Simulation summary

Compound	System	Functional	Remark	ΔH_rxn(298 K) [eV]
reaction 5 MoH2Cp2(g) + 6 SiH2I2(g) → Mo5Si3(s) + 10 CpH(g) + 3 SiI4(g) + 6 H2(g)	-	CCSD(T) with measured sublimation enthalpies and rev-vdW-DF2's formation energy of the solid	-	-4.09
reaction Pt(CH3)2(cod)(g) + 6 H2(g) → Pt(s) + 5/2 C2H4(g) + 5 CH4(g)	cod: 1,5-cyclooctadiene	ωB97M-V with measured sublimation enthalpies	this method missed its lab check	-4.40
reaction Ru(hfac)2(CO)2(g) + 5/2 CH3OH(g) + 6 O2(g) → Ru(s) + 6 CO2(g) + 17/2 CO(g) + 12 HF(g)	hfac: hexafluoroacetylacetonate	ωB97M-V with measured sublimation enthalpies	this method missed its lab check	-24.81
reaction Co(CH2CHCH2)(CO)3(g) + 2 SiH2Cl2(g) → CoSi2(s) + 3/2 C2H2(g) + 3 CO(g) + H2(g) + 4 HCl(g)	-	ωB97M(2) with measured sublimation enthalpies and rev-vdW-DF2's formation energy of the solid	the same calculation in ωB97M-V missed its lab check	8.14
reaction 2 WOCl4(g) + 3 H2(g) → W(s) + WO2Cl2(g) + 6 HCl(g)	-	ωB97M-V with measured sublimation enthalpies	this method missed its lab check	0.44
reaction 2 Ni(acac)2(g) + 14 Al(CH3)2Cl(g) + 13/2 H2(g) → Ni2Al3(s) + 4 Al(acac)(CH3)2(g) + 7 Al(CH3)Cl2(g) + 13 CH4(g)	acac: acetylacetonate	CCSD(T) with measured sublimation enthalpies and rev-vdW-DF2's formation energy of the solid	-	-18.46